DFT results

Formula, Method, Density ρ [g/cm³], Energy above the convex hull of competing phases [meV atom⁻¹], Cohesive energy [eV/atom], DOS at the Fermi level [per eV per atom]
Ir3Ge7-type Mo3Sb7, r²SCAN, 8.51, 1, 3.47, 0.90